The reaction O-H* + Hf(OiPr)4 → O-Hf(OiPr)3* + iPrOH (Hf(OiPr)4 = tetraisopropoxohafnium) on Cu2O(100) with 5.6 bridging OH per nm² (a model of copper's native oxide) (1.43 nm² cell) was studied in rev-vdW-DF2//r2SCAN+rVV10 (remark: r2SCAN+rVV10 missed its lab check on barriers; crowded by its periodic images; includes a rearrangement of the surface), where its activation barrier (from the adsorbed state) equals 0.10 eV.
dissociative electron attachment to gas-phase Mg(SiH3)Cl yielding Cl⁻ and Mg(SiH3) was studied in r2SCAN-D4//ωB97X-D3(BJ) (remark: not checked against measurements), where its thermochemical threshold energy at 0 K equals 1.22 eV.